Simulation summary

(001)-(2×1) surface of Si, clean away from the reaction site, reaction Cl* + H* → HCl(g) (recombinative desorption) at neighbouring atoms of two dimers in one row (Ge-Cl and Ge-H), 2.36 nm² cell; transition-state theory on HSE06-D3(BJ)//r2SCAN+rVV10 (remark: r2SCAN+rVV10 missed its lab check on barriers; a state with two lone dangling bonds may have a lower, spin-polarized form; the products lie above the transition state); log10 of the rate constant of crossing the barrier in s⁻¹ (400 °C) 3.1; log10 of the rate constant of crossing the barrier in s⁻¹ (600 °C) 5.3; log10 of the rate constant of crossing the barrier in s⁻¹ (800 °C) 6.8; log10 of the rate constant of crossing the barrier in s⁻¹ (1000 °C) 7.8
otherwise clean Si(001)-2×1 at ε∥ = +3.0%, reaction H* + H* → H2(g) (recombinative desorption) at the two atoms of one dimer (Si-H and Si-H), 2.51 nm² cell; transition-state theory on HSE06-D3(BJ)//r2SCAN+rVV10 (remark: r2SCAN+rVV10 missed its lab check on barriers); log10 of the rate constant of crossing the barrier in s⁻¹ (400 °C) -4.4; log10 of the rate constant of crossing the barrier in s⁻¹ (600 °C) -0.3; log10 of the rate constant of crossing the barrier in s⁻¹ (800 °C) 2.3; log10 of the rate constant of crossing the barrier in s⁻¹ (1000 °C) 4.1
hydroxylated (101) surface of α-cristobalite SiO2, 4.9 OH nm⁻², all single silanols, reaction O-SiH2(NEt2)* + N2O → O-SiH(NEt2)(OH)* + N2 (oxidant's insertion; following O-H* + SiH2(NEt2)2 → O-SiH2(NEt2)* + HNEt2; the grafted Si is bonded to one O of the surface), 1.63 nm² cell; transition-state theory on ωB97M-V//r2SCAN+rVV10 (remark: not checked against measurements); log10 of the rate constant of crossing the barrier in s⁻¹ (from the adsorbed state, 300 °C) -6.8; log10 of the rate constant of crossing the barrier in s⁻¹ (from the adsorbed state, 400 °C) -3.9